Calculated properties

Formula; Symmetry; System; Functional; Remark; Result
bare TiN(111), ending in Ti; -; "surface Ti atom (bonded to 3 N, and to 2 O of the adsorbate; 0.1 Å above the adsorbate-free surface's top heavy atom) beside reacted RuO4 (split into Ru (on Ti) and 4 × O (on Ti)), adsorbed at a surface density of 1.08 × 10¹⁴ per cm²"; r2SCAN on r2SCAN+rVV10 geometries; other products may be lower; "atoms-in-molecules (AIM) charge on Ti in the ground state 1.70 e; Q_Bader of Ti (final state, incl. core-hole charge) 1.34 e"
bare TiO2 anatase (101) surface; -; "surface Ti atom (bonded to 5 O, and to F of the adsorbate; 0.8 Å below the adsorbate-free surface's top heavy atom) beside intact adsorbed CHF3, adsorbed at a surface density of 0.86 × 10¹⁴ per cm²"; r2SCAN on r2SCAN+rVV10 geometries; -; "atoms-in-molecules (AIM) charge on Ti in the ground state 2.29 e; Q_Bader of Ti (final state, incl. core-hole charge) 2.09 e"
beta-Ga2O3; C2/m; C on O's site next to Ti on Ga's site, charge -1, on the O site with 4 Ga at 1.87 to 2.07 Å and the Ga site with 6 O at 1.94 to 2.07 Å, atom: Ti with 5 O at 1.91 to 2.22 Å and 1 C at 1.93 Å, part of the defect; r²SCAN; -; QTAIM atomic charge of Ti in the ground state 2.16 e